Task: estimate the RPBE//rev-vdW-DF2 result for the reaction Ru(C6H6)(chd)(g) + 24 O3(g) → Ru(s) + 12 CO2(g) + 7 H2(g) + 24 O2(g) (chd: 1,3-cyclohexadiene) (remark: this method missed its lab check, putting depositions too far uphill).
Answer: reaction energy without zero-point or thermal corrections -83.29 eV, reaction Gibbs energy at 200 °C with all gaseous species at partial pressures of 1 bar -95.87 eV, reaction Gibbs energy at 300 °C with all gaseous species at partial pressures of 1 bar -98.33 eV and reaction Gibbs energy at 400 °C with all gaseous species at partial pressures of 1 bar -100.75 eV

Task: estimate the r2SCAN on HSE06 geometries result for the (Hᵢ + Ge_Al) complex in alpha-Al₂O₃ (charge +1, spin 1/2, about C1 symmetry, nucleus: O with 3 Al at 1.84 to 1.96 Å and 1 Ge at 1.94 Å, 1.94 Å from the atom with the most spin) (remark: this charge is never the stable one; in a test radical the isotropic part was over 25% off the all-electron value).
Answer: ¹⁷O isotropic hyperfine coupling constant -145 MHz and oxygen-17 anisotropic hyperfine constant b, defined by A∥ = a + 2b -20.6 MHz

Task: estimate the ωB97X-D3(BJ) result for an intermediate of the gas-phase ligand exchange Ir(C2H4)2Cp + AlCl3 → Ir(C2H4)2Cl + AlCpCl2 (singlet state, after bond formation but before bond cleavage).
Answer: Ir–C distance (bond broken in the reaction) 2.34 angstrom, bond order (Mayer) of the Ir–C bond broken on going from reactants to products 0.68, Al–Cl distance (bond broken in the reaction) 2.20 angstrom, bond order (Mayer) of the Al–Cl bond broken on going from reactants to products 0.81, separation of the iridium and chlorine atoms between which the reaction forms a bond 2.42 angstrom and bond order (Mayer) of the Ir–Cl bond formed on going from reactants to products 0.41

Q: What does ωB97X-D3(BJ) give for gaseous WOCl2⁻ (doublet, anion of: dichlorooxotungsten)?
A: The W–O distance is 1.689 angstrom, the W–Cl distance (center to ligand) is 2.326 angstrom, the bond angle ∠(Cl–W–Cl) is 127 degrees and the θ_Cl-W-O is 117 degrees.

Task: estimate the DD-RSH-CAM result for Nb on In's site in ZnInGaO4 (R3m).
Answer: E_ZPL (hole capture, initial charge +1) 3.79 eV, reorganization energy for hole capture by the q = +1 defect 1.11 eV, average phonon energy ⟨ħω⟩ for hole trapping at a defect of charge +1 73 meV, lower limit of the Huang-Rhys parameter for hole capture at q = +1 15.1, classical barrier for nonradiative hole capture in charge state +1 1.62 eV and emission peak energy for radiative hole capture in charge state +1 2.68 eV

Task: estimate the HSE06 result for the Hᵢ defect in α-quartz GeO₂ (charge 0, spin 1/2, about C1 symmetry, nucleus: O with 2 Ge at 1.73 to 1.79 Å, 1.79 Å from the atom with the most spin) (remark: this charge is never the stable one).
Answer: principal component of A(¹⁷O) with the smallest absolute value -114 MHz, intermediate-magnitude principal value of the ¹⁷O hyperfine tensor -115 MHz, ¹⁷O HFC principal value Aii (greatest in magnitude) -135 MHz and core-polarization contribution to the ¹⁷O isotropic hyperfine coupling constant 2.55 MHz

Q: What does ωB97M-V/SMD//B3LYP-D4 give for the aqueous cleavage of the Si-Si bond of SiH2F-SiH3 (a cluster model of silicon) by water (3 further explicit waters, in pure water, associative path) (remark: this method missed its lab check; in ωB97M-V/SMD it lies below a neighboring minimum, so is no barrier from that side)?
A: The Gibbs energy change at 25 °C on going from the separated reactants to transition state 1 (Si-O formation accompanied by 2 H transfers) is 62.6 kJ/mol.

Q: What does ωB97M-V//r2SCAN+rVV10 give for the reaction O-H* + IiPr → O* and (IiPr·H)* (IiPr = 1,3-diisopropylimidazol-2-ylidene) on amorphous SiO₂ surface bearing 4.1 OH groups per nm² (cell footprint 1.45 nm²) (remark: not checked against measurements; one patch of a glass that a learned potential made; the reference surface relaxed to a lower form; the slab has a lower form)?
A: The adsorbed-product state energy with respect to the isolated reactants is -2.36 eV.

Task: estimate the r²SCAN result for Rh (Fm-3m) (under uniaxial tension along [100], all other stress components relaxed) (remark: run without spin, though a magnetic state lies lower at the highest stress; past the first instability in r2SCAN).
Answer: ε_trans (⊥ load, ⊥ [010]) at ε_axial = +12.5% -3.0 %, ε_trans (⊥ load, ⊥ [010]) at ε_axial = +15% -3.6 %, ε_trans (⊥ load, ⊥ [010]) at ε_axial = +17.5% -4.2 %, ε_trans (⊥ load, ⊥ [010]) at ε_axial = +20% -4.7 %, ε_trans (⊥ load, ⊥ [010]) at ε_axial = +22.5% -5.1 % and ε_trans (⊥ load, ⊥ [010]) at ε_axial = +25% -5.5 %

Q: What does HSE06 give for the V_Hf defect in ordered Hf₀.₅Zr₀.₅O₂ (Pc) (polar orthorhombic phase, Hf and Zr in alternate (001) planes, charge -3, spin 1/2, about C1 symmetry, nucleus: O with 2 Zr at 2.15 to 2.31 Å, 2 Hf at 2.16 to 2.26 Å and 1 O at 2.20 Å, 2.2 Å from the atom with the most spin) (remark: this charge is never the stable one)?
A: The principal component of A(¹⁷O) with the smallest absolute value is -25.5 MHz, the intermediate-magnitude principal value of the ¹⁷O hyperfine tensor is -25.6 MHz, the ¹⁷O HFC principal value Aii (greatest in magnitude) is -114 MHz and the core-polarization contribution to the ¹⁷O isotropic hyperfine coupling constant is 24.6 MHz.

Q: What does r²SCAN give for the Ca_C defect in zinc blende SiC?
A: The r_min(Ca–Si), charge state q = +4 is 2.43 angstrom, the off-center displacement of Ca (charge state +4) is 0.91 angstrom, the r_min(Ca–Si), charge state q = +3 is 2.44 angstrom, the off-center displacement of Ca (charge state +3) is 0.96 angstrom, the r_min(Ca–Si), charge state q = +2 is 2.45 angstrom and the off-center displacement of Ca (charge state +2) is 0.98 angstrom.

Task: estimate the r²SCAN result for an O atom (bonded to 3 In; 3.93 Å from the defect) at an O vacancy holding one H (charge +1; as H on metal; the missing O was bonded to 1 In, 1 Ga and 2 Zn; nearest metals Zn at 1.9 Å, Zn at 2.0 Å, Ga at 2.9 Å, Ga at 3.0 Å and In at 3.7 Å) in amorphous In-Ga-Zn oxide (In:Ga:Zn = 4:2:3) (remark: not checked against measurements; a learned potential made the glass; includes a lasting rearrangement of the glass; without the cell's charged background, about 0.2 eV higher per unit of positive charge; with the core hole its sign may differ).
Answer: initial-state O 1s core-level binding energy shift relative to the O average in the defect-free film -0.07 eV and initial-state oxygen 1s core-electron binding energy minus that of the same atom without the defect 0.18 eV